Simulation summary

DFT-LDA run on VCr5 [Cmmm], (010) surface, 6.0 Å film finished: mean density of states in a window of roughly ±0.2 eV centred on EF = 1.274 states/eV per atom
r²SCAN run on (110)-oriented Au3InSb2 surface [I4/mmm], d_slab = 8.4 Å (remark: doubtful) finished: mean density of states in a window of roughly ±0.2 eV centred on EF = 0.417 states/eV per atom
HSE run on Sc5As4Se [I4/m] finished: mean density of states in a window of roughly ±0.2 eV centred on EF = 0.181 states/eV per atom
GAM run on (10-11)-oriented BaFe2H6 surface [P6/mmm], d_slab = 12.3 Å finished: mean density of states in a window of roughly ±0.2 eV centred on EF = 0.264 states/eV per atom, spin polarization near EF = -60.09 %, maximum site-projected spin moment = 2.998 μB